First-principles data

With transition-state theory on r2SCAN+rVV10, we obtain for the reaction CH(CH3)2* → H* + C3H6(g) (β-hydride elimination; the group's β H atom goes to a surface Ge atom that is two bonds from its site) at the two atoms of one dimer (Ge-CH(CH3)2 and Ge-H) on clean Ge(001)-(2×1) apart from the reaction site (2.56 nm² supercell) (remark: not checked against measurements; the products lie above the transition state) a decadic logarithm of the kinetic constant for passing over the barrier, k in s⁻¹, at 300 °C of -0.9, a decadic logarithm of the kinetic constant for passing over the barrier, k in s⁻¹, at 400 °C of 1.2 and a decadic logarithm of the kinetic constant for passing over the barrier, k in s⁻¹, at 500 °C of 2.8.
Calculations on the etch step (*O)SiF3 + HF(g) + NH3(g) → *OH + NH3(g) + SiF4(g) (HF breaking the last Si-O back bond, with NH3 as the proton's relay) on hydroxylated (101) face of α-cristobalite (SiO₂) bearing 4.9 Q³ silanols per nm² (cell area 1.63 nm²) with transition-state theory on HSE06-D3(BJ)//r2SCAN+rVV10 (remark: r2SCAN+rVV10 missed its lab check on barriers; a barrierless path may exist; a higher saddle may lie on the way; a lower path may exist; a proton is already shared or passed in the adsorbed state; the products lie above the transition state; the saddle covers only a later part of the step) yield a log10 of the rate constant in s⁻¹ for passage from the adsorbed state through the TS at 25 °C of 2.2, a log10 of the rate constant in s⁻¹ for passage from the adsorbed state through the TS at 250 °C of 7.2 and a log10 of the rate constant in s⁻¹ for passage from the adsorbed state through the TS at 600 °C of 9.9.